DFT results

compound & symmetry & system & functional & remark & result \\
\hline
hafnium oxide (HfO$_2$) & Pca2$_1$ & fluorine–nitrogen defect pair (F$_{\mathrm{O}}$–N$_{\mathrm{O}}$), charge +1, spin 1/2, on the O site with 3 Hf at a mean 2.10 Å and the O site with 3 Hf at a mean 2.10 Å, about C1 symmetry, nucleus: O with 4 Hf at 2.12 to 2.24 Å, 2.79 Å from the atom with the most spin & r2SCAN on HSE06 geometries & the electron may be partly the host's own & eQV_zz/h at the ¹⁷O nucleus -1.58 MHz; net unpaired spin inside the atomic Voronoi polyhedron 0.025 electrons \\
hafnium zirconium oxide (HfZrO$_4$) & Pc & gallium–titanium defect pair (Ga$_{\mathrm{Hf}}$–Ti$_{\mathrm{Hf}}$), polar orthorhombic phase, Hf and Zr in alternate (001) planes, charge 0, spin 1/2, about C1 symmetry, nucleus: O with 1 Ti at 1.85 Å and 1 Zr at 2.18 Å, with the most spin & r2SCAN on HSE06 geometries & a lower, rearranged state exists & eQV_zz/h at the ¹⁷O nucleus -7.29 MHz; net unpaired spin inside the atomic Voronoi polyhedron 0.488 electrons \\
ZrSiO$_4$ & I4$_1$/amd & aluminum–vacancy defect pair (Al$_{\mathrm{Si}}$–V$_{\mathrm{O}}$), charge 0, spin 1/2, about Cs symmetry, nucleus: O with 1 Si at 1.63 Å and 2 Zr at 2.07 to 2.28 Å, 5.51 Å from the atom with the most spin & r2SCAN on HSE06 geometries & - & eQV_zz/h at the ¹⁷O nucleus -2.81 MHz; net unpaired spin inside the atomic Voronoi polyhedron 0.006 electrons \\
zircon-type HfSiO$_4$ & - & fluorine–fluorine defect pair (F$_{\mathrm{O}}$–F$_{\mathrm{O}}$), charge +1, spin 1/2, about C2 symmetry, nucleus: O with 1 Si at 1.63 Å and 2 Hf at 2.13 to 2.31 Å, 3.22 Å from the atom with the most spin, mean of 2 alike & PBEsol on HSE06 geometries & this charge is never the stable one; the sign means little, as η is near 1 & eQV_zz/h at the ¹⁷O nucleus -2.75 MHz \\
alpha-Al$_2$O$_3$ & - & yttrium–oxygen defect pair (Y$_{\mathrm{Al}}$–O$_{\mathrm{i}}$), charge +1, spin 1/2, about C1 symmetry, nucleus: O with 3 Al at 1.82 to 1.95 Å and 1 Y at 2.08 Å, 2.38 Å from the atom with the most spin & r2SCAN on HSE06 geometries & - & eQV_zz/h at the ¹⁷O nucleus 2.82 MHz; net unpaired spin inside the atomic Voronoi polyhedron 0.031 electrons \\
α-quartz SiO$_2$ & P3$_2$21 & germanium–sulfur defect pair (Ge$_{\mathrm{Si}}$–S$_{\mathrm{O}}$), charge -1, spin 1/2, about C1 symmetry, nucleus: O with 2 Si at 1.60 to 1.62 Å, 4.24 Å from the atom with the most spin & r2SCAN on HSE06 geometries & a lower, rearranged state exists & eQV_zz/h at the ¹⁷O nucleus -4.78 MHz; net unpaired spin inside the atomic Voronoi polyhedron 0.008 electrons \\
wurtzite ZnO & P63mc & Cu on Zn's site next to Na on Zn's site, charge 0, spin 1, about Cs symmetry, nucleus: O with 1 Cu at 1.84 Å, 2 Zn at 1.97 Å and 1 Na at 2.25 Å, 1.84 Å from the atom with the most spin & PBEsol on HSE06 geometries & the sign means little, as η is near 1 & eQV_zz/h at the ¹⁷O nucleus -3.14 MHz \\
rock-salt MgO & - & boron–scandium defect pair (B$_{\mathrm{Mg}}$–Sc$_{\mathrm{Mg}}$), charge +1, spin 1/2, about Cs symmetry, nucleus: O with 1 B at 1.53 Å and 5 Mg at 2.09 to 2.40 Å, 1.53 Å from the atom with the most spin, mean of 2 alike & r2SCAN on HSE06 geometries & - & eQV_zz/h at the ¹⁷O nucleus -4.26 MHz; net unpaired spin inside the atomic Voronoi polyhedron 0.041 electrons \\
β-Ga2O3 & C2/m & Ti on Ga's site next to Zn on Ga's site, charge +1, spin 1/2, on the Ga site with 4 O at a mean 1.84 Å and the Ga site with 6 O at a mean 2.00 Å, about C1 symmetry, nucleus: O with 3 Ga at 1.87 to 2.01 Å, 2.43 Å from the atom with the most spin & r2SCAN on HSE06 geometries & - & eQV_zz/h at the ¹⁷O nucleus 1.07 MHz; net unpaired spin inside the atomic Voronoi polyhedron 0.242 electrons \\
cubic Y$_2$O$_3$ & Ia$\bar{3}$ & fluorine–zirconium defect pair (F$_{\mathrm{O}}$–Zr$_{\mathrm{Y}}$), charge +1, spin 1/2, on the Y site with 6 O at a mean 2.28 Å, about C1 symmetry, nucleus: O with 1 Zr at 2.25 Å and 3 Y at 2.29 to 2.34 Å, 2.25 Å from the atom with the most spin & PBEsol on HSE06 geometries & the sign means little, as η is near 1 & eQV_zz/h at the ¹⁷O nucleus 0.76 MHz \\
monoclinic ZrO$_2$ & P2$_1$/c & magnesium–titanium defect pair (Mg$_{\mathrm{Zr}}$–Ti$_{\mathrm{Zr}}$), charge -1, spin 1/2, about C1 symmetry, nucleus: O with 2 Zr at 2.01 to 2.04 Å and 1 Mg at 2.10 Å, 2.71 Å from the atom with the most spin & r2SCAN on HSE06 geometries & this charge is never the stable one & eQV_zz/h at the ¹⁷O nucleus 1.30 MHz; net unpaired spin inside the atomic Voronoi polyhedron 0.062 electrons \\
rutile TiO2 & P42/mnm & Ir on Ti's site, charge +1, spin 1, about D2h symmetry, nucleus: O with 3 Ti at 1.94 to 1.98 Å, 4.57 Å from the atom with the most spin, mean of 8 alike & DD-PBE0 on HSE06 geometries & the sign means little, as η is near 1 & eQV_zz/h at the ¹⁷O nucleus 1.32 MHz \\
antiferrodistortive SrTiO$_3$ & - & rhodium atom occupying a titanium lattice site, charge +1, spin 1, about C1 symmetry, nucleus: O with 1 Rh at 1.86 Å, 1 Ti at 2.14 Å and 2 Sr at 2.68 to 2.75 Å, 1.86 Å from the atom with the most spin & r2SCAN on HSE06 geometries & some of the distortion may be the host's own & eQV_zz/h at the ¹⁷O nucleus -3.64 MHz; net unpaired spin inside the atomic Voronoi polyhedron 0.308 electrons \\
rutile GeO$_2$ & - & copper atom occupying a germanium lattice site, charge +1, spin 2, about C2v symmetry, nucleus: O with 3 Ge at 1.87 to 1.90 Å, 4.34 Å from the atom with the most spin, mean of 2 alike & r2SCAN on HSE06 geometries & not a gapped ground state in this method & eQV_zz/h at the ¹⁷O nucleus 7.87 MHz; net unpaired spin inside the atomic Voronoi polyhedron 0.022 electrons \\